Computed values

Y3SiN [Cmcm, No. 63], +0.5% (001) biaxial strain by r2SCAN => longest distance from Y to its first shell of neighbours 2.476 Å, strain normal to the (001) plane -0.310 %
BaAu2HfSe4 [I222, No. 23] by HSE06 => calculated smallest direct gap 2.342 eV
In4GaP4As [I-4m2] by WC => hole mass (harmonic mean over directions) 0.091 m_e
W2CoCuAl4 [R-3m, No. 166], lattice fixed to that of Ti2CoCuAl4 by OFR2 => density of states within about 0.2 eV of the Fermi level 0.717 states/eV per atom
BaAg2SiSe4 [I-42m, No. 121] by r2SCAN+rVV10 => calculated band gap 0.70 eV; vs observed: band gap = 1.83 eV (tetragonal)
RbRaF6 [P3, No. 143] by r2SCAN => formation energy -2.20 eV per atom
YTaN2O [P4mm, No. 99], external pressure of 10 GPa by TPSS => hole mass (harmonic mean over directions) 0.414 m_e
Sr2IrInO6 [C2/m, No. 12], -0.75% (001) biaxial strain by HSE06 => magnetic moment 0.20 μB per atom
YAu4Mg2 [I4/mmm, No. 139] by PBEsol => formation energy -0.70 eV per atom
C5H5NTe3 [P-1, No. 2], +2.4% equibiaxial strain in (001), other strain components zero by HSE06+D3(BJ) => calculated smallest direct gap 1.058 eV
BeHgGe2P4 [I-4, No. 82] by LDA => calculated smallest direct gap 0.968 eV
NiN4H6O4 [C2/m, No. 12] by r2SCAN+rVV10 (remark: doubtful: two programs disagree under rev-vdW-DF2) => lattice constant a 7.160 Å, lattice constant c 4.394 Å